Calculated properties

Task: estimate the r2SCAN ΔSCF on r2SCAN+rVV10 geometries result for a surface Hf atom (bonded to 6 O; 0.8 Å below the adsorbate-free surface's top heavy atom) beside intact adsorbed B2H6 on bare monoclinic HfO2(001) (coverage 0.95 per nm²) (remark: its lab check passed, but had no case like this; the surface is metastable, as it has a lower form; its calibration, in a metal, may not carry over; at best metastable, as a reacted form is lower; a bond of the surface opens; less sure for a transition metal in a compound).
Answer: Hf 4f7/2 BE (vs. E<sub>vac</sub> of the adsorbate-free surface, one-point calibration to experiment) 21.94 eV